1. ZrBi$_2$O$_5$ (Cmc2$_1$), fixed Bi$_2$TiO$_5$ cell: PET-OMat-S (machine-learned potential) lowest optical phonon frequency at Γ (imaginary shown as negative) 67.18 cm⁻¹
2. Ga$_5$PAs$_4$ (Imm2): PET-MAD-S 1.6 (machine-learned potential) lowest optical phonon frequency at Γ (imaginary shown as negative) 65.87 cm⁻¹, direction-averaged lattice contribution to the thermal conductivity at 300 K 27.55 W m-1 K-1, average κ$_L$ at 300 K (isotopically pure) 28.04 W m-1 K-1 [experimental value: GaP0.2As0.8 (alloy, F-43m): thermal conductivity = 0.2 W/(cm K), or 20 W/(m K) (polycrystal, 273 K, Te-, Se- or Si-doped, n = 2-4e18 cm-3)]
3. GaIn$_2$ScN$_4$ (C2/m), (010) biaxial strain, ε = -1.5%: DFT-r2SCAN lowest optical phonon frequency at Γ (imaginary shown as negative) 109.4 cm⁻¹, average high-frequency dielectric constant 8.446, long-wavelength index of refraction (isotropic average) 2.906
4. L12 Ni3Fe (Pm-3m), -3% uniaxial strain along [110], other dimensions held: DFT-HSE06 lowest optical phonon frequency at Γ (imaginary shown as negative) 217.3 cm⁻¹
5. D022 VNi3 (I4/mmm): DFT-HSE06 lowest optical phonon frequency at Γ (imaginary shown as negative) 199.4 cm⁻¹
6. δ-AuSn (P63/mmc), +2.4% biaxial strain in the (0001) plane: DFT-HSE06 lowest optical phonon frequency at Γ (imaginary shown as negative) 41.57 cm⁻¹
7. zircon-type VLuO$_4$, under biaxial strain of +2.4% in the (001) plane, other dimensions fixed: SevenNet-0+D3(BJ) (machine-learned potential) lowest optical phonon frequency at Γ (imaginary shown as negative) 80.54 cm⁻¹
8. Al$_2$SSe$_2$ (Cc), fixed Ga$_2$SSe$_2$ cell: DFT-PBEsol lowest optical phonon frequency at Γ (imaginary shown as negative) 66.38 cm⁻¹, average high-frequency dielectric constant 5.832, long-wavelength index of refraction (isotropic average) 2.415
9. rock-salt ScN (Fm$\bar{3}$m), under uniaxial strain of +4.5% in the [111] direction: SOGGA lowest optical phonon frequency at Γ (imaginary shown as negative) 275.0 cm⁻¹
10. AlMn$_2$Ge (I4mm), fixed Mn$_2$GaGe cell: DFT-PBEsol lowest optical phonon frequency at Γ (imaginary shown as negative) 114.6 cm⁻¹
11. CuCrTe$_4$ (P2/m), under biaxial strain of +3% in the (100) plane, other dimensions fixed: MACE-MPA-0 (machine-learned potential) lowest optical phonon frequency at Γ (imaginary shown as negative) 45.17 cm⁻¹
12. K$_4$STe (R$\bar{3}$m): PET-OMat-S (machine-learned potential) lowest optical phonon frequency at Γ (imaginary shown as negative) 54.03 cm⁻¹, direction-averaged lattice contribution to the thermal conductivity at 300 K 1.014 W m-1 K-1, phonon thermal conductivity perpendicular to the c-axis at 300 K 0.989 W m-1 K-1, κ$_L$ along the c axis at 300 K 1.066 W m-1 K-1, average κ$_L$ at 300 K (isotopically pure) 1.018 W m-1 K-1